Y₂Sb, thin (001)-oriented layer, thickness of about 8 Å, with substitution of the outermost Y by Lu by r2SCAN => work function φ 2.7 eV
silver metaborate (AgBO₂) (I-42d), (1 1 0) surface, t_film = 11.5 Å by r2SCAN => calculated smallest direct gap 1.916 eV
Zn₂AuNi₃ (P4/mmm) by r2SCAN => lattice constant a 2.837 Å, c 9.229 Å, volumetric mass density 11.26 g/cm3, mean NN distance 2.488 Å, separation of the closest pair of atoms 2.444 Å
Al₁₁Co (P-3m1) by HSE06 => mean density of states in a window of roughly ±0.4 eV centred on EF 0.363 states/eV per atom, spin polarisation near the Fermi level -6.29 %, max. atomic spin moment ms 1.463 μ_B